Computed values

Compound, Symmetry, Functional, Result
Sr₂Cu₂Ag, "Immm, no. 71", r2SCAN meta-GGA, resistivity times mean free path along worst axis 29.0 ×10⁻¹⁶ Ω m²
Y8Si3AsTe4, R-3m, r2SCAN+rVV10, resistivity times mean free path along worst axis 51.0 ×10⁻¹⁶ Ω m²
SrZnP, "Pnma, no. 62", r2SCAN meta-GGA, resistivity times mean free path along worst axis 101 ×10⁻¹⁶ Ω m²
MgZr₂Rh₄Zn, "R3̄m, no. 166", r2SCAN meta-GGA, resistivity times mean free path along worst axis 28.0 ×10⁻¹⁶ Ω m²
Sc₂Cr₄Ge₃C₃, "C2/c, no. 15", r2SCAN meta-GGA, resistivity times mean free path along worst axis 88.2 ×10⁻¹⁶ Ω m²
YMg₄Zn₂, "P4₂/mnm, no. 136", r2SCAN meta-GGA, resistivity times mean free path along worst axis 22.3 ×10⁻¹⁶ Ω m²
VNi₂Al₃, "P4/mmm, no. 123", r2SCAN meta-GGA, resistivity times mean free path along worst axis 33.8 ×10⁻¹⁶ Ω m²
Mo₅P₄, "I4/m, no. 87", r2SCAN meta-GGA, resistivity times mean free path along worst axis 40.0 ×10⁻¹⁶ Ω m²
Sr₈Si₁₁, "Imm2, no. 44", r2SCAN meta-GGA, resistivity times mean free path along worst axis 116 ×10⁻¹⁶ Ω m²
Zr₄BTe₄, "C2/m, no. 12", r2SCAN meta-GGA, resistivity times mean free path along worst axis 251 ×10⁻¹⁶ Ω m²
Ca3Pd2Ga7, R-3m, r2SCAN meta-GGA, resistivity times mean free path along worst axis 15.7 ×10⁻¹⁶ Ω m²
Sc₂Mg₃Zn₃, "R3m, no. 160", r2SCAN meta-GGA, resistivity times mean free path along worst axis 16.3 ×10⁻¹⁶ Ω m²
ScZr9O20, P1, r2SCAN meta-GGA, resistivity times mean free path along worst axis 229 ×10⁻¹⁶ Ω m²; spin polarisation of current -95 %
La2ScRh4P3, P-4m2, r2SCAN meta-GGA, resistivity times mean free path along worst axis 47.4 ×10⁻¹⁶ Ω m²
Zr₃Be₂B₄, "C2/m, no. 12", r2SCAN meta-GGA, resistivity times mean free path along worst axis 14.2 ×10⁻¹⁶ Ω m²
Zr6C2O3N, C2/m, r2SCAN meta-GGA, resistivity times mean free path along worst axis 23.8 ×10⁻¹⁶ Ω m²